Computed values

At the LAK on r²SCAN geometries level, an O atom (bonded to 2 In and 1 Zn; 3.05 Å from the defect) at an O vacancy holding one H (charge -1; as H on metal; the missing O was bonded to 1 In and 2 Ga; nearest metals Ga at 1.7 Å, Ga at 1.8 Å, In at 2.5 Å, Ga at 3.4 Å and Zn at 3.4 Å) in amorphous InGaZnO4 (cooled at 270 K/ps) (remark: such values missed their lab check; a learned potential made the glass; metals trap two of the electrons, and in HSE06 such forms are almost never as stable as charge +1; includes a lasting rearrangement of the glass) shows a ¹⁷O QCC (C_Q) of 5.22 MHz.